* HfO2/SiO2 on Si0.75Ge0.25(001) strained to Si, O atom (bonded to 2 Si at 1.63 to 1.64 Å with an angle of 143°; 4.3 Å from the defect's centre; 0.6 Å into the amorphous SiO2 from the Si0.75Ge0.25/SiO2 interface at the channel's upper face) at a Si vacancy with added H (charge 0; spin moment 1 μB; 2.7 Å into the Si0.75Ge0.25 from the Si0.75Ge0.25/SiO2 interface at the channel's upper face) in a stack: r2SCAN ΔSCF on HSE06 geometries (remark: atoms' shifts narrowly missed their lab check; one small model of the interface; the alloy is an ordered stand-in; the mean of any spin-split line) core-level O 1s binding-energy shift (relative to the same atom without the defect) -0.01 eV
* (01-12) facet of InF3, reaction In* + 3 F* + 2 Hdmae(g) → In vacancy + InF(dmae)2(g) + 2 HF(g) (dmae = 2-dimethylaminoethoxide) at a top In atom (originally bonded to 6 F), lateral cell area of 1.17 nm²: RPBE//r2SCAN+rVV10 (remark: r2SCAN+rVV10 missed its lab check on which materials etch) overall reaction energy per atom removed 2.88 eV
* H_O (one H on an O site) in amorphous In-Hf-Zn oxide with In:Hf:Zn = 3:1:2, H bound to In/Hf at 1.85/2.10 Å, q = +1, no O closer to H than the one at 2.44 Å: r2SCAN meta-GGA (remark: a learned potential made the glass; this method's wavenumbers just missed their lab check) highest harmonic wavenumber of H 1620 cm-1, Bader charge of H -0.54 e
* HfO2 (Pca21), F on O's site next to Sc on Hf's site, charge -1, spin 1/2, on the O site with 3 Hf at a mean 2.10 Å, about C1 symmetry, nucleus: Hf with 7 O at 2.04 to 2.26 Å, 5.93 Å from the atom with the most spin: HSE06 hybrid DFT (remark: this charge is never the stable one; the electron may be partly the host's own) net spin on the atom (in its Voronoi cell) 0.004 electrons, net d spin on the atom (in its PAW sphere) 0.003 electrons
* cubic magnesia (Fm-3m, no. 225), defect pair of a Ga dopant on a Mg site and a Mg vacancy, ground-state structure at each charge state q: HSE06 hybrid DFT (remark: not checked against measurements) change in formation energy at a hydrostatic volume change of -1.5% (charge -1, Fermi level at the valence band top) 6 meV, change in formation energy at a hydrostatic volume change of +1.5% (charge -1, Fermi level at the valence band top) -11 meV, change in formation energy at -2% biaxial strain in the (001) plane in the most favourable orientation (charge -1, Fermi level at the valence band top) -92 meV, change in formation energy at +2% biaxial strain in the (001) plane in the most favourable orientation (charge -1, Fermi level at the valence band top) -90 meV, change in formation energy at -1% strain under uniaxial stress along [110] in the most favourable orientation (charge -1, Fermi level at the valence band top) -45 meV, change in formation energy at +1% strain under uniaxial stress along [110] in the most favourable orientation (charge -1, Fermi level at the valence band top) -56 meV
* Ru(0001) (clean surface), C atom (in C7H9Ru; bonded to H, 2 C and Ru; one of 4 alike) of the adsorbed product of the step Ru(EtCp)2 → Ru(EtCp)* + EtCp*, adsorbed at an areal density of 0.99/nm²: RPBE ΔSCF on r2SCAN+rVV10 geometries (remark: its lab check passed, but had no case like this; the product may have lower forms) core-level C 1s binding energy (from the Fermi level, calibrated to one measured line) 284.37 eV
* wurtzite ZnO (P63mc), Mn on Zn's site, neutral, 5 unpaired electrons, 1e20 defects/cm³, averaged over directions: PBEsol (partly with r2SCAN force constants) + T-matrix and Boltzmann transport (remark: the same calculation in r2SCAN missed its lab check; leaves out scattering by the defect's spin or reorientation) lattice thermal conductivity at 300 K (with only the defect's mass change) 46.0 W/(m K), lattice thermal conductivity at 300 K (with only the defect's force-constant change) 41.0 W/(m K)
* Pd2Si (P-62m), W migration by the vacancy mechanism, on Pd's site, paired with a vacancy of Pd: r2SCAN meta-GGA Bader charge of W (in the lowest state) 0.61 e, magnetic moment of W (in the lowest state) 0 μB, relaxation volume (in the lowest state) -5.4 Å³, shortest W-Si distance (in the lowest state) 2.55 Å, shortest W-Pd distance (in the lowest state) 2.81 Å
* a-Ga2O3, Ga atom (bonded to 5 O; 3.50 Å from the defect) at an O vacancy holding two H (charge +2; as one H on metal and a hydroxyl; the missing O was bonded to 3 Ga; nearest metals Ga at 1.7 Å, Ga at 2.1 Å, Ga at 2.9 Å, Ga at 3.3 Å and Ga at 3.4 Å): r2SCAN meta-GGA (remark: such values missed their lab check; a learned potential made the glass) quadrupole coupling C_Q of ⁷¹Ga 8.6 MHz, field-gradient asymmetry η 0.34
* tetragonal tungsten disilicide (I4/mmm, no. 139), Bi dopant on a Si site, chemical-potential range limited by precipitation of the pure elements or by vacancies forming spontaneously, without other compounds as competing phases: r2SCAN meta-GGA (remark: not checked against measurements; may not be converged with the cell's size) solution energy (W-rich, Bi from bulk Bi) 4.24 eV, solution energy (Si-rich, Bi from bulk Bi) 4.71 eV
* half-monolayer (2×1) phase of O in triply coordinated sites on Mo(110), C atom (in C6H14N; bonded to 3 H and C; one of 4 alike) of the adsorbed product of the step SiH3(NiPr2) → SiH3* + NiPr2*, adsorbed at an areal density of 0.89/nm²: PBEsol ΔSCF on r2SCAN+rVV10 geometries (remark: not checked against measurements; the product may have lower forms) core-level C 1s binding-energy shift (relative to C bonded to 3 H and C in gaseous SiH3(NiPr2), after adding the adsorbate-free surface's work function) -0.91 eV
* h-BN (P63/mmc), Be on B's site next to Be on B's site, at the measured lattice, charge +1, spin 3/2, about C1 symmetry, nucleus: N with 2 B at 1.42 to 1.44 Å and 1 Be at 1.57 Å, 2.75 Å from the atom with the most spin: HSE06 hybrid DFT net p spin on the atom (in its PAW sphere) 0.234 electrons
* α-AlF3(01-12), six-coordinated site, reaction AlBr* + F* + HBr(g) → AlBr2* + HF(g) at a top Al atom (originally bonded to 6 F), lateral cell area of 1.92 nm²: RPBE//r2SCAN+rVV10 (remark: not checked against measurements; a state may be metastable) reaction energy of the ligand's uptake 1.23 eV
* sixfold-coordinated site on GaF3(01-12), reaction Ga(NMe2)2* + F* → Ga vacancy + GaF(NMe2)2(g) at a top Ga atom (originally bonded to 6 F), lateral cell area of 2.01 nm²: RPBE//r2SCAN+rVV10 (remark: not checked against measurements; a state may be metastable) desorption energy of the etch product 0.97 eV
* gaseous InHEt2, name: diethylhydridoindium: binary-encounter-Bethe (BEB) theory on Hartree-Fock orbitals with an ωB97M-V threshold (remark: this method missed its lab check) peak total electron-impact ionization cross section 15.9 Å²
* aqueous Sn(OH)3-OSn(OH)3 + HF2⁻ reaction (Sn–O cleavage, SnO2 cluster model), no additional explicit H2O molecules, 1 mol/L etchant, path in which the incoming group first binds to the metal: B3LYP-D4/C-PCM (remark: this method missed its lab check; the metal has fewer neighbors than in many solids, so may react far more easily than its film; the metal may hold too few waters; with so few waters the barrier may be far off; ωB97M-V's barriers on metals are below measured ones; forms with a further bridge, which can be much lower, were left out) Gibbs energy rise at 25 °C (between the two points that set ωB97M-V's barrier) 50.6 kJ/mol
* HZO (Pc, no. 7), Ta dopant on a Hf site, spin magnetic moments of 0 and 1 μB in charge states +1 and 0, respectively: HSE06 hybrid DFT (remark: such values missed their lab check) relaxation energy (charge +1, from the geometry of charge 0) 0.93 eV, Huang Rhys factor (charge +1, from the geometry of charge 0) 17, effective phonon energy (charge +1, along the +1/0 configuration coordinate) 48 meV, relaxation energy (charge 0, from the geometry of charge +1) 0.84 eV, Huang Rhys factor (charge 0, from the geometry of charge +1) 16, effective phonon energy (charge 0, along the +1/0 configuration coordinate) 46 meV
* cubic gallium(III) arsenide(111) slab (F-43m, no. 216), 19.6 Å slab with stepped termination, surface cell a = 8.02 Å, b = 8.02 Å, γ = 60°, one of its two surfaces, As site at depth 0.05 Å from the outermost atom: r2SCAN meta-GGA (remark: may depend on the slab's thickness) Bader charge -0.56 e, shortest As-Ga distance 2.398 Å
* cubic Zn4SeS3 (P-43m, no. 215), W dopant on a Zn site, ordered phase of the alloy: r2SCAN with HSE06 band edges (remark: such peaks were too low in GaN) emission peak if radiative (hole capture at charge +1) 1.01 eV
* pristine tetragonal W2N (001), isostructural with β-Mo2N, ordered monolayer of the amine C4H11N (R-NH2 → RNH2*, R = butyl), 5.46 × 10¹⁴ molecules/cm², 1 per cell: rev-vdW-DF2 (remark: this kind of calculation missed its lab check; such changes were mostly too negative; its size may be too small, as electrons can leak through the layer) change in work function on coating -2.54 eV
* reaction Ir(MeCp)* + O* → Ir* + cyclo[C(CH3)CH(O)CHCHCH]* on Ir(100): optB88-vdW//rev-vdW-DF2 (remark: this method puts whole depositions too far uphill) reaction energy (each species adsorbed separately) 0.72 eV
* one C atom on free-standing monolayer h-BN with a four-atom hole (one N and its three neighbours) whose 6 rim atoms each carry one H: r2SCAN+rVV10 (remark: barely checked against measurements; a lower state that displaces an atom of the sheet isn't counted) binding energy (at its deepest site, against the free atom, positive if bound) 2.99 eV, energy relative to an adatom on the pristine sheet (at its deepest site) -1.93 eV
* Mg diffusion along the Σ3(111)[1-10] symmetric tilt GB in fcc Cu: DFT (PBEsol) (remark: the same calculation in r2SCAN missed its lab check) segregation energy from its most stable site in bulk Cu (negative if bound) 0.00 eV
* amorphous InZnO_x (In/Zn = 1/3), Zn atom (bonded to 3 O at 1.85 to 1.91 Å), quenched, defect-free, sample ID 6: LAK on r2SCAN geometries (remark: such values missed their lab check; a learned potential made the glass) quadrupole coupling C_Q of ⁶⁷Zn 55.6 MHz
* gas-phase ligand exchange between Pt(acac)2 and SiCl4 yielding Pt(acac)Cl and SiCl3OC(CH3)(CHC(CH3)(O)), acac: acetylacetonate: PBE0-D3(BJ)//ωB97X-D3(BJ) (remark: not checked against measurements) reaction enthalpy at 298 K 135.5 kJ/mol
* amorphous InZnO_x (In/Zn = 5/1), In atom (bonded to 6 O at 2.08 to 2.29 Å), quenched, defect-free, sample ID 6: r2SCAN with semicore states (remark: such values missed their lab check, which had only other elements; a learned potential made the glass) quadrupole coupling C_Q of ¹¹⁵In -237 MHz
* aqueous Si(OSiH3)(OH)2-OSiH3 + H3PO4 reaction (Si–O cleavage, SiO2 cluster model), cluster-continuum, 1 added explicit waters, etchant at 1 M, addition–elimination via an adduct: B3LYP-D4/C-PCM (remark: this method missed its lab check) Gibbs energy rise at 25 °C (between the two points that set ωB97M-V's barrier) 81.5 kJ/mol
* amorphous In-Ga oxide (In:Ga = 2:1), Ga atom (bonded to 4 O; 2.89 Å from the defect) at interstitial H (charge -1; as a hydroxyl; nearest metals In at 2.5 Å, Ga at 2.7 Å, In at 2.8 Å, In at 2.8 Å and Ga at 2.9 Å): LAK on r2SCAN geometries (remark: such values missed their lab check; a learned potential made the glass; it may ionize in a larger cell; metals trap two of the electrons, and in HSE06 such forms are almost never as stable as charge +1; includes a lasting rearrangement of the glass) quadrupole coupling C_Q of ⁷¹Ga -16.4 MHz
* the aqueous cleavage of the Si-O bond of Si(CH3)3-OSi(OH)3 (a cluster model of a silylated oxide or low-k film) by water (helped by H3PO4), 3 further explicit waters, etchant at 1 mol/L, direct path with no adduct: PBE0-D3(BJ)/SMD//B3LYP-D4 (remark: this method missed its lab check) Gibbs energy of the reactant complex relative to the separated reactants (25 °C) 16.3 kJ/mol
* a-InGaZnO (In:Ga:Zn = 4:2:3), In atom (neighbours O at 2.13, 2.17, 2.19, 2.29, 2.35 and 2.44 Å; nearest metal Zn at 3.07 Å; 3.6 Å from the defect) at an O vacancy holding one H (charge 0; as H on metal; the missing O was bonded to 1 In, 1 Ga and 2 Zn; nearest metals Zn at 1.8 Å, Ga at 1.9 Å, Zn at 2.1 Å, In at 2.6 Å and Zn at 3.3 Å): r2SCAN meta-GGA (remark: a learned potential made the glass; it may ionize in a larger cell; this form is never the stable one in HSE06) net s spin on the atom (in its PAW sphere) 0.007 electrons, net p spin on the atom (in its PAW sphere) 0.000 electrons, net d spin on the atom (in its PAW sphere) 0.000 electrons
* ferroelectric orthorhombic (Pca2_1) HfO2(001) sandwiched between short-circuited Si-terminated MoSi2(001) electrodes, 8 cation planes thick, tetragonal MoSi2 strained to fit the film, abrupt single-domain model, polarization counted from cubic fluorite, polarized from bottom to top, with one O moved from the film's outermost layer into the electrode at the top interface, one per 52 Å², neutral cell, planes counted from the interface that the polarization points away from: r2SCAN+rVV10 (remark: not checked against measurements) density of states at the Fermi level in cation plane 7 0.0066 per eV per cation, density of states at the Fermi level in cation plane 8 0.12 per eV per cation
* excess carbon atom in a-Ta75Si25, in one cell, at the highest saddle of the easiest endless path, with nearby atoms Si 2.02, Ta 2.05, Ta 2.06, Ta 2.13, Ta 2.45 Å away: r2SCAN meta-GGA (remark: a learned potential made the glass) imaginary vibrational frequency of C in the fixed host (lowest of three modes) 219 cm⁻¹, vibrational frequency of C in the fixed host (middle of three modes) 622 cm⁻¹, vibrational frequency of C in the fixed host (highest of three modes) 780 cm⁻¹